DFT results

compound	system	theory	remark	result
SiH2N(C(CH3)(NCH3))(CH3) adsorbed on the Ru(10-15) surface	-	rev-vdW-DF2	some starts fell apart, so it may be short-lived	N-Si bond length within the adsorbate 1.85 Å; longest Si-H bond length within the adsorbate 1.75 Å
vacuum-separated HfO2 (101) slab containing 5 cation planes and constructed from the tetragonal structure (space group P42/nmc)	indexed using lattice constants 3.6 × 3.6 × 5.2 Å, O-to-N exchange, 1 × (3 O out, 2 N in) per face per lateral cell of 45 Å²	one-shot HSE06 on r²SCAN+rVV10 orbitals and geometries	not checked against measurements; it may have no barrier to the lower form; only metastable	surface energy (mean of both faces, relative to the crystal and free NH3 and H2O at 0 K) 2.85 J/m2; energy relative to the bulk monoclinic (P21/c) phase and free NH3 and H2O at 0 K 949.9 meV per cation; energy change from the bare film (per 3 O replaced by 2 N, taking up NH3 and giving off H2O, negative if favorable) 4.588 eV; change in ionisation energy from the bare film (from the bulk band edge, mean of both faces) -0.49 eV